{"compound": "vacancy-ordered double perovskite rubidium hexachlorotitanate", "space_group": "Fm-3m", "method": "HSE06 hybrid DFT", "energy of formation [eV per atom]": -1.95, "expt.": "formation enthalpy = -1767 kJ/mol"}
{"compound": "La3NiAl5", "space_group": "P-62m", "method": "HSE06 hybrid DFT", "energy of formation [eV per atom]": -0.52}
{"compound": "Nb3Pd2", "space_group": "I4/mmm", "method": "DFT (PBEsol)", "energy of formation [eV per atom]": -0.27}
{"compound": "CdSn4Se5", "space_group": "I4/mmm", "method": "DFT (PBEsol)", "energy of formation [eV per atom]": -0.44}